[r2SCAN meta-GGA] monoclinic S2Sc3Te2 [C2/m]: rms vibrational amplitude of S in the a direction at 298 K = 0.082 Å, rms displacement u_rms of S along [010] at T = 298 K = 0.083 Å, root mean square atomic displacement (S, ∥ c, 298 K) = 0.092 Å
[r2SCAN+rVV10] monoclinic NaRb3S6Th2 [C2/m]: rms vibrational amplitude of Rb in the a direction at 298 K = 0.142 Å, rms displacement u_rms of Rb along [010] at T = 298 K = 0.138 Å, root mean square atomic displacement (Rb, ∥ c, 298 K) = 0.121 Å, rms vibrational amplitude of Na in the a direction at 298 K = 0.141 Å, rms displacement u_rms of Na along [010] at T = 298 K = 0.144 Å, root mean square atomic displacement (Na, ∥ c, 298 K) = 0.155 Å
[r2SCAN+rVV10] defect chalcopyrite Al2CdTe4: root mean square atomic displacement (Cd, ∥ c, 298 K) = 0.141 Å, rms displacement of Cd perpendicular to c at 298 K = 0.132 Å, root mean square atomic displacement (Al, ∥ c, 298 K) = 0.112 Å, rms displacement of Al perpendicular to c at 298 K = 0.118 Å, root mean square atomic displacement (Te, ∥ c, 298 K) = 0.115 Å, rms displacement of Te perpendicular to c at 298 K = 0.116 Å
[r2SCAN meta-GGA] tetragonal BrHSr [P4/nmm]: root mean square atomic displacement (Sr, ∥ c, 298 K) = 0.122 Å, rms displacement of Sr perpendicular to c at 298 K = 0.096 Å, root mean square atomic displacement (H, ∥ c, 298 K) = 0.163 Å, rms displacement of H perpendicular to c at 298 K = 0.159 Å, root mean square atomic displacement (Br, ∥ c, 298 K) = 0.125 Å, rms displacement of Br perpendicular to c at 298 K = 0.113 Å
[r2SCAN+U] orthorhombic MgMo2O5 [Cmcm]: rms vibrational amplitude of Mg in the a direction at 298 K = 0.080 Å, rms displacement u_rms of Mg along [010] at T = 298 K = 0.076 Å, root mean square atomic displacement (Mg, ∥ c, 298 K) = 0.076 Å, rms vibrational amplitude of Mo in the a direction at 298 K = 0.058 Å, rms displacement u_rms of Mo along [010] at T = 298 K = 0.059 Å, root mean square atomic displacement (Mo, ∥ c, 298 K) = 0.062 Å
[r2SCAN+rVV10] trigonal CsCu3S2 [P-3m1]: root mean square atomic displacement (Cs, ∥ c, 298 K) = 0.170 Å, rms displacement of Cs perpendicular to c at 298 K = 0.161 Å, root mean square atomic displacement (Cu, ∥ c, 298 K) = 0.170 Å, rms displacement of Cu perpendicular to c at 298 K = 0.149 Å, root mean square atomic displacement (S, ∥ c, 298 K) = 0.152 Å, rms displacement of S perpendicular to c at 298 K = 0.154 Å
[r2SCAN+rVV10] monoclinic BiGeKS4 [P2_1/c]: rms vibrational amplitude of K in the a direction at 298 K = 0.173 Å, rms displacement u_rms of K along [010] at T = 298 K = 0.194 Å, root mean square atomic displacement (K, ∥ c, 298 K) = 0.136 Å, rms vibrational amplitude of Bi in the a direction at 298 K = 0.108 Å, rms displacement u_rms of Bi along [010] at T = 298 K = 0.136 Å, root mean square atomic displacement (Bi, ∥ c, 298 K) = 0.138 Å
[r2SCAN+U] Li2CoSiO4 [Pna21]: rms vibrational amplitude of Si in the a direction at 298 K = 0.067 Å, rms displacement u_rms of Si along [010] at T = 298 K = 0.070 Å, root mean square atomic displacement (Si, ∥ c, 298 K) = 0.069 Å, rms vibrational amplitude of O in the a direction at 298 K = 0.083 Å, rms displacement u_rms of O along [010] at T = 298 K = 0.083 Å, root mean square atomic displacement (O, ∥ c, 298 K) = 0.084 Å
[r2SCAN+rVV10] monoclinic Cs3GaSe3 [P2_1/c]: rms vibrational amplitude of Cs in the a direction at 298 K = 0.181 Å, rms displacement u_rms of Cs along [010] at T = 298 K = 0.191 Å, root mean square atomic displacement (Cs, ∥ c, 298 K) = 0.180 Å, rms vibrational amplitude of Ga in the a direction at 298 K = 0.136 Å, rms displacement u_rms of Ga along [010] at T = 298 K = 0.135 Å, root mean square atomic displacement (Ga, ∥ c, 298 K) = 0.137 Å
[r2SCAN meta-GGA] Ag2SiS3 [P21/c]: rms vibrational amplitude of S in the a direction at 298 K = 0.128 Å, rms displacement u_rms of S along [010] at T = 298 K = 0.129 Å, root mean square atomic displacement (S, ∥ c, 298 K) = 0.142 Å
[r2SCAN+rVV10] rhombohedral CdGaSbSe [R3m]: root mean square atomic displacement (Se, ∥ c, 298 K) = 0.106 Å, rms displacement of Se perpendicular to c at 298 K = 0.121 Å
[r2SCAN meta-GGA] CaPd(CO3)2 [R-3]: root mean square atomic displacement (O, ∥ c, 298 K) = 0.122 Å, rms displacement of O perpendicular to c at 298 K = 0.095 Å